DFT results

Li3LaTe3 (space group R-3, #148) was studied in r²SCAN+rVV10, where its average phonon frequency of the Li atoms equals 280 1/cm, its average phonon frequency of the La atoms equals 102 1/cm and its average phonon frequency of the Te atoms equals 88 1/cm.
Within r²SCAN, aluminogermanate sodalite Li4Al3Ge3O12I is found to have an average phonon frequency of the Li atoms of 349 1/cm, an average phonon frequency of the Al atoms of 486 1/cm, an average phonon frequency of the Ge atoms of 303 1/cm, an average phonon frequency of the O atoms of 496 1/cm and an average phonon frequency of the I atoms of 58 1/cm.
Within r²SCAN, Nb4V2Si5 (space group Ibam) is found to have an average phonon frequency of the Nb atoms of 186 1/cm, an average phonon frequency of the V atoms of 258 1/cm and an average phonon frequency of the Si atoms of 326 1/cm.
Within r²SCAN, La3CuO6 (space group P2/m, #10) is found to have an average phonon frequency of the La atoms of 140 1/cm, an average phonon frequency of the Cu atoms of 272 1/cm and an average phonon frequency of the O atoms of 374 1/cm.
Within r²SCAN, double perovskite barium indium tantalate is found to have an average phonon frequency of the Ba atoms of 102 1/cm, an average phonon frequency of the In atoms of 188 1/cm, an average phonon frequency of the Ta atoms of 184 1/cm and an average phonon frequency of the O atoms of 386 1/cm.
Sn3S4 (space group C2/m, #12) was studied in r²SCAN+rVV10, where its average phonon frequency of the Sn atoms equals 101 1/cm and its average phonon frequency of the S atoms equals 210 1/cm.
Within r²SCAN, Ba2HfZrO6 (space group Fm-3m, #225) is found to have an average phonon frequency of the Ba atoms of 98 1/cm, an average phonon frequency of the Hf atoms of 165 1/cm, an average phonon frequency of the Zr atoms of 235 1/cm and an average phonon frequency of the O atoms of 367 1/cm.
Within r²SCAN, Ca3MoO6 (space group R-3) is found to have an average phonon frequency of the Ca atoms of 235 1/cm, an average phonon frequency of the Mo atoms of 258 1/cm and an average phonon frequency of the O atoms of 415 1/cm.
Within r²SCAN+rVV10, ordered W0.25Mo0.75Se2 (space group P-6m2, #187) is found to have an average phonon frequency of the W atoms of 166 1/cm, an average phonon frequency of the Mo atoms of 233 1/cm and an average phonon frequency of the Se atoms of 193 1/cm.
BaP (space group Pbca, #61) was studied in r²SCAN+rVV10, where its average phonon frequency of the Ba atoms equals 84 1/cm and its average phonon frequency of the P atoms equals 215 1/cm.
Within r²SCAN+rVV10, wurtzite cadmium(II) sulfide is found to have an average phonon frequency of the Cd atoms of 100 1/cm and an average phonon frequency of the S atoms of 251 1/cm.
Bi2NiAlO6 (space group R3, #146) was studied in r²SCAN+U, where its phonon band center equals 320 1/cm, its Debye characteristic temperature from the first moment of the phonon spectrum equals 615 K, its largest frequency gap in the phonon band structure equals 38 1/cm, its energy of zero-point lattice vibrations equals 59.6 meV atom⁻¹ and its constant-volume specific heat capacity at 298 K equals 0.333 J/(g K).